First-principles data

an O vacancy near the interface of amorphous Al2O3 on amorphous InGaZn4O7, 5.0 Å into the amorphous InGaZn4O7 from interface 2, at a site bonded to 1 Ga + 3 In + 1 Zn by r²SCAN (remark: one site in one model; shallow levels aren't counted; a lower structure may be missing) -> equilibrium charge state over the entire bandgap of amorphous InGaZn4O7 2 e